Simulation summary

Crystal; System; Functional; Remark; Result
amorphous SiO2 surface with 4.1 OH groups per nm²; "band of the rock of CH2 bonded to two C (mixed with the rock of CH3 bonded to C; one mode per cell) at the reacting site before the step O-H* + O-Ru(EtCp)* → (O)2Ru* + EtCpH (earlier: Ru(EtCp)(dmpd) binds at O-H and loses dmpd as Hdmpd; dmpd = 2,4-dimethylpentadienyl), in-plane cell area of 1.5 nm²"; rev-vdW-DF2; "such values missed their lab check in r2SCAN+rVV10; one small patch, and a learned potential made the glass"; harmonic wavenumber 768 cm-1
(0001)-oriented β-Si3N4 with 6.0 NH2 and 6.0 NH surface species per nm²; band of the Hf-N stretch of N bonded to two C and Hf (one mode per cell) at the reacting site before the step N-Hf(NH2)(NEtMe)2* + NH3 → N-Hf(NH2)2(NEtMe)* + HNEtMe (earlier: Hf(NEtMe)4 binds at N-H and loses NEtMe as HNEtMe, then NH3 replaces the grafted group's NEtMe with NH2, releasing HNEtMe), in-plane cell area of 1.5 nm²; r2SCAN+rVV10; "such values missed their lab check in r2SCAN+rVV10; less sure, as it couples to atoms that were held"; "harmonic wavenumber 515 cm-1; harmonic wavenumber with D in place of H 459 cm-1"